MnTeS in P2/m / r2SCAN+rVV10 / electrons per atom (filled shells, Mn 3d) 5.4 / band centre from the Fermi level (filled shells, Mn 3d) -3.53 eV / electrons per atom (filled shells, Te 5s) 1.9 / band centre from the Fermi level (filled shells, Te 5s) -11.42 eV / electrons per atom (filled shells, Te 5p) 4.2 / band centre from the Fermi level (filled shells, Te 5p) -2.98 eV
BaCa2Mg2 in P4/mbm / r2SCAN / resistivity times mean free path along worst axis 23.6 ×10⁻¹⁶ Ω m²
Rh6PdPt in P4/mmm / r2SCAN / states at Fermi level with spin-orbit coupling 1.59 per eV per atom
La3Rh2Ge7 in Cmmm / r2SCAN / mean interband ε2 from 800 to 2500 nm 33
Sr2Ni3CuAs4 in P-4m2 / r2SCAN / mean Bader charge (Sr) 1.38 e / mean Bader charge (Ni) -0.09 e / mean Bader charge (Cu) 0.10 e / mean Bader charge (As) -0.65 e
Sn3PS4F3 in R3 / r2SCAN / mean electron effective mass 1.30 electron masses
Hf2Ni2Sn in P4/mbm / r2SCAN / nearest neighbours (Ni–Ni) 2.50 Å / nearest neighbours (Hf–Ni) 2.67 Å / nearest neighbours (Ni–Sn) 2.77 Å
ScHf2Pd4Si4 in Immm / r2SCAN / unscreened plasma energy of free electrons 2.56 eV / least unscreened plasma energy over polarisations 2.00 eV / lowest plasmon 17.86 eV / sunlight absorbed by an opaque piece 50 % / daylight through a 10 nm film 24 % / width of hyperbolic range 0.00 eV
Y2MgCu16 in R3m / r2SCAN / electrons per atom (filled shells, Y 4d) 2.2 / band centre from the Fermi level (filled shells, Y 4d) -2.77 eV / electrons per atom (filled shells, Cu 3d) 9.8 / band centre from the Fermi level (filled shells, Cu 3d) -3.18 eV
Ca4BiAsI2 in P2/m / r2SCAN + SOC / valence spin splitting 0.00 meV / valence spin splitting coefficient α 0.00 eV Å / conduction spin splitting 0.00 meV / conduction spin splitting coefficient α 0.00 eV Å
SrYAuTe3 in Pnma / r2SCAN+rVV10 / calculated least direct gap 0.91 eV / calculated band gap with spin-orbit coupling 0.75 eV
TlCuRhCl6 in C2 / r2SCAN+rVV10 / effective density of valence states at 300 K 1e+20 per cm³ / distance to the next valence band of its spin 0.21 eV / distance to the valence top of the other spin 0.18 eV
YPtAg in P-1 / r2SCAN / plasma frequency 3.61 eV / rms Fermi velocity 4.92 ×10⁵ m/s / resistivity times mean free path 20.1 ×10⁻¹⁶ Ω m² / lowest plasma frequency 3.29 eV / highest plasma frequency 3.97 eV / resistivity times mean free path along best axis 17.4 ×10⁻¹⁶ Ω m²
Ir2TiAl in I4/mmm / r2SCAN / elastic constant (C11) 396 GPa / elastic constant (C12) 194 GPa / elastic constant (C13) 170 GPa / elastic constant (C33) 404 GPa / elastic constant (C44) 130 GPa / elastic constant (C66) 197 GPa
C15H13Cl2N5Zn in C2/c / HSE06 / calculated least direct gap 3.56 eV / calculated band gap with spin-orbit coupling 3.53 eV
platinum(IV) sulfate in P2_1/c / HSE06 / calculated least direct gap 0.94 eV
VMoSe2S2 in P-6m2 / r2SCAN+rVV10 / interband ε2 (3 eV) 11 / interband ε2 (5 eV) 13
holmium tantalate in C2/c / r2SCAN / bulk over shear modulus 2.14 / longitudinal sound speed 5.44 km/s / transverse sound speed 2.92 km/s / mean sound speed 3.26 km/s / Debye temperature 423 K / minimum lattice thermal conductivity 1.2 W/(m K)
C2H12MoN6O4 in P21/m / r2SCAN+rVV10 / nearest neighbours (N–H) 1.01 Å / nearest neighbours (C–N) 1.33 Å / nearest neighbours (Mo–O) 1.76 Å
Pm(SeO3)Cl in Pnma / r2SCAN / formation energy -2.19 eV per atom
LaSnOS2 in P4/nmm / HSE06 / calculated band gap with spin-orbit coupling 0.00 eV
CaCu2Ga in R-3m / r2SCAN / mean Bader basin volume (Ca) 15.3 Å³ / mean Bader basin volume (Cu) 19.4 Å³ / mean Bader basin volume (Ga) 21.6 Å³
Tl2MnPdBr6 in C2/m / r2SCAN+U+rVV10 / hole mass (at 11° from [101]) 3.6 m_e / hole mass (along b) 6.2 m_e / hole mass (at 29° from c) 9.0 m_e
Ti2IrN in R-3m, 193Ir Mössbauer spectrum / r2SCAN / isomer shift against Ir metal (Ir) 0.52 mm/s